1. cyclo-C(CC)CCCHCHCH adsorbed on Ru(10-15): rev-vdW-DF2 shortest bond from adsorbate C to surface Ru 2.01 Å, longest C-C bond length within the adsorbate 1.47 Å
2. wurtzite AlN with Be on 12.5% of the cation sites and compensating vacancies on 4.17% of the N sites, stress-free, one quasi-random Al42Be6N46 cell, single domain: GGA-PBEsol (remark: not checked against measurements) elastic constant C11 341 GPa, elastic constant C12 127 GPa, elastic constant C13 102 GPa, elastic constant C33 318 GPa, elastic constant C44 100 GPa
3. glassy InGaZnO4, O atom (neighbours Zn at 2.02 Å (which has 4 O), In at 2.20 Å (6 O), In at 2.23 Å (5 O), In at 2.31 Å (6 O); 2.59 Å from the defect) at an O vacancy holding one H (charge -1; as H on metal; the missing O was bonded to 2 In and 2 Zn; nearest metals In at 2.0 Å, Zn at 2.0 Å, In at 2.5 Å, Zn at 2.8 Å and Ga at 3.6 Å): LAK on r²SCAN geometries (remark: such values missed their lab check; a learned potential made the glass; it may ionize in a larger cell; metals trap two of the electrons, and in HSE06 such forms are almost never as stable as charge +1) quadrupole coupling C_Q of ¹⁷O 1.62 MHz, field-gradient asymmetry η 0.65
4. the gas-phase reaction Bi(NHtBu)3 → Bi(NH2)(NHtBu)2 + Me2C=CH2: PBE0-D3(BJ) (remark: not checked against measurements) reaction enthalpy at 298 K 73.3 kJ/mol, reaction entropy at 298 K and 1 bar 199 J/(mol K)
5. gaseous RuCpCl(CO)2, name: dicarbonylchloro(cyclopentadienyl)ruthenium: ωB97M-V without VV10//ωB97X-D3(BJ) (remark: not checked against measurements) mean static electronic polarizability 19.0 Å³
6. cubic indium phosphide (space group F-43m, #216), substitutional Cd on the In site at the (111) intrinsic stacking fault, q = -1: r²SCAN (VASP) (remark: not checked against measurements; uncertain by about 0.005 eV from the potential step across the fault) segregation energy (on the site nearest the fault plane, negative if bound, from the side of the polar fault on which the guest's energy is lower) 0.023 eV, segregation energy (on the lowest site near the fault, negative if bound, from the side of the polar fault on which the guest's energy is lower) 0.003 eV
7. intermediate in the mechanism of Rh(SiHCl2)(CO)2 + HCl formation from RhCl(CO)2 + SiH2Cl2 by vapor-phase silylation, singlet state, reacting bonds present: old Rh–Cl and new Rh–Si only: ωB97X-D3(BJ) Rh-Cl distance (bond that the reaction breaks) 2.32 Å, Rh-Cl Mayer bond order (bond that the reaction breaks) 0.92, H-Si distance (bond that the reaction breaks) 2.03 Å, H-Si Mayer bond order (bond that the reaction breaks) 0.20, Rh-Si distance (bond that the reaction forms) 2.27 Å, Rh-Si Mayer bond order (bond that the reaction forms) 0.99
8. gaseous SiH(NEt2), name: (diethylamido)hydridosilicon: ωB97M-V//ωB97X-D3(BJ) (remark: more diffuse functions might bind the anion more) Si 3p share of the extra electron's orbital in the relaxed anion 81 %, N 2p share of the extra electron's orbital in the relaxed anion 10 %, share of the extra electron's orbital in the relaxed anion that lies outside the free atoms' occupied shells 7 %, root-mean-square radius of the extra electron's orbital in the relaxed anion 2.5 Å
9. gaseous C2H5I⁻, doublet, in loosely held pieces, anion of: iodoethane: ωB97X-D3(BJ) Hirshfeld charge on the I atom -0.88 e, Hirshfeld spin population on the I atom 0.00
10. bare TiN(100), reaction Hf(NMe2)3* → Hf(NMe2)2* + NMe2* (further dissociation; following Hf(NMe2)4 → Hf(NMe2)3* + NMe2*; the grafted Hf is bonded to one N of the surface), 1.16 nm² cell: rev-vdW-DF2//r²SCAN+rVV10 (remark: not checked against measurements; its electronic state is in doubt) activation barrier 1.71 eV
11. the reaction cyclo[C(CC)CCCHCHCH]* → CCHCHCHC(C)CC* on Mo(321): RPBE//rev-vdW-DF2 (remark: not checked against measurements) reaction energy (each species adsorbed separately) 0.22 eV
12. As in place of one Si atom 2.7 Å below the Si-terminated hexagonal MoSi2(10-11) surface: r²SCAN+rVV10 on rescaled rev-vdW-DF2 geometries (remark: the same calculation in rev-vdW-DF2 missed its lab check on pure metals) substitution energy (As taken from gaseous AsH3 minus 3/2 H2, Si returned to solid Si) 0.17 eV, segregation energy (from the like site 4.5 Å deep, negative if this site is favored) -0.12 eV